{"compound": "tetragonal Be2GeS4", "space_group": "I-4, No. 82", "method": "r²SCAN", "reflectance at 58.4 nm by TDDFT [%]": 16.7, "reflectance at 30.4 nm by TDDFT [%]": 0.29, "depth of absorption at 58.4 nm by TDDFT [nm]": 15.5, "depth of absorption at 30.4 nm by TDDFT [nm]": 157.2, "depth of absorption at 30.4 nm over that at 58.4 nm": 10.1}
{"compound": "hexagonal C4PtW5", "space_group": "P-6m2, No. 187", "method": "r²SCAN", "reflectance at 58.4 nm by TDDFT [%]": 34.1, "reflectance at 30.4 nm by TDDFT [%]": 0.67, "depth of absorption at 58.4 nm by TDDFT [nm]": 4.9, "depth of absorption at 30.4 nm by TDDFT [nm]": 15.2}
{"compound": "hexagonal B4MoOs3", "space_group": "P-6m2, No. 187", "method": "r²SCAN", "reflectance at 58.4 nm by TDDFT [%]": 43.6, "reflectance at 30.4 nm by TDDFT [%]": 1.16, "depth of absorption at 58.4 nm by TDDFT [nm]": 4.6, "depth of absorption at 30.4 nm by TDDFT [nm]": 18.4}
{"compound": "hexagonal B4ReRu", "space_group": "P-6m2, No. 187", "method": "LDA", "reflectance at 58.4 nm by TDDFT [%]": 40.4, "reflectance at 30.4 nm by TDDFT [%]": 1.05, "depth of absorption at 58.4 nm by TDDFT [nm]": 5.7, "depth of absorption at 30.4 nm by TDDFT [nm]": 31.3}
{"compound": "rhombohedral Os3RuSi4", "space_group": "R3, No. 146", "method": "r²SCAN", "reflectance at 58.4 nm by TDDFT [%]": 38.0, "reflectance at 30.4 nm by TDDFT [%]": 1.15, "depth of absorption at 58.4 nm by TDDFT [nm]": 7.0, "depth of absorption at 30.4 nm by TDDFT [nm]": 23.6}
{"compound": "Th4CHS", "space_group": "Imma", "method": "r²SCAN", "reflectance at 58.4 nm by TDDFT [%]": 6.5, "reflectance at 30.4 nm by TDDFT [%]": 1.21, "depth of absorption at 58.4 nm by TDDFT [nm]": 9.9, "depth of absorption at 30.4 nm by TDDFT [nm]": 25.2}
{"compound": "CMo5Si3 Nowotny phase", "method": "r²SCAN", "reflectance at 58.4 nm by TDDFT [%]": 33.4, "reflectance at 30.4 nm by TDDFT [%]": 1.62, "depth of absorption at 58.4 nm by TDDFT [nm]": 8.2, "depth of absorption at 30.4 nm by TDDFT [nm]": 9.5}
{"compound": "diamond cubic Si", "space_group": "Fd-3m", "method": "LDA", "reflectance at 58.4 nm by TDDFT [%]": 5.2, "reflectance at 30.4 nm by TDDFT [%]": 0.17, "depth of absorption at 58.4 nm by TDDFT [nm]": 106.5, "depth of absorption at 30.4 nm by TDDFT [nm]": 228.6}
{"compound": "hexagonal C2Re2W", "space_group": "P63/mmc, No. 194", "method": "r²SCAN", "reflectance at 58.4 nm by TDDFT [%]": 42.2, "reflectance at 30.4 nm by TDDFT [%]": 0.61, "depth of absorption at 58.4 nm by TDDFT [nm]": 4.3, "depth of absorption at 30.4 nm by TDDFT [nm]": 23.9}
{"compound": "orthorhombic Ir2Rh", "space_group": "Pnma, No. 62", "method": "r²SCAN", "reflectance at 58.4 nm by TDDFT [%]": 31.9, "reflectance at 30.4 nm by TDDFT [%]": 2.81, "depth of absorption at 58.4 nm by TDDFT [nm]": 3.4, "depth of absorption at 30.4 nm by TDDFT [nm]": 13.0}
{"compound": "monoclinic Al3Ba2GaS8", "space_group": "Pm, No. 6", "method": "r²SCAN", "reflectance at 58.4 nm by TDDFT [%]": 8, "reflectance at 30.4 nm by TDDFT [%]": 0.28, "depth of absorption at 58.4 nm by TDDFT [nm]": 13.6, "depth of absorption at 30.4 nm by TDDFT [nm]": 144.0}
{"compound": "orthorhombic BePRu", "space_group": "Pnma, No. 62", "method": "r²SCAN", "reflectance at 58.4 nm by TDDFT [%]": 33.4, "reflectance at 30.4 nm by TDDFT [%]": 0.84, "depth of absorption at 58.4 nm by TDDFT [nm]": 7.5, "depth of absorption at 30.4 nm by TDDFT [nm]": 27.3}
{"compound": "orthorhombic IrOsRe8", "space_group": "Amm2, No. 38", "method": "r²SCAN", "reflectance at 58.4 nm by TDDFT [%]": 47.2, "reflectance at 30.4 nm by TDDFT [%]": 0.45, "depth of absorption at 58.4 nm by TDDFT [nm]": 3.9, "depth of absorption at 30.4 nm by TDDFT [nm]": 30.8}
{"compound": "tetragonal AsLiMgS4", "space_group": "I-4, No. 82", "method": "r²SCAN", "reflectance at 58.4 nm by TDDFT [%]": 5.9, "reflectance at 30.4 nm by TDDFT [%]": 0.10, "depth of absorption at 58.4 nm by TDDFT [nm]": 22.6, "depth of absorption at 30.4 nm by TDDFT [nm]": 336.6, "depth of absorption at 30.4 nm over that at 58.4 nm": 14.9}
{"compound": "tetragonal GeS2", "space_group": "I-42d, No. 122", "method": "r²SCAN", "reflectance at 58.4 nm by TDDFT [%]": 8.9, "reflectance at 30.4 nm by TDDFT [%]": 0.19, "depth of absorption at 58.4 nm by TDDFT [nm]": 22.8, "depth of absorption at 30.4 nm by TDDFT [nm]": 133.6}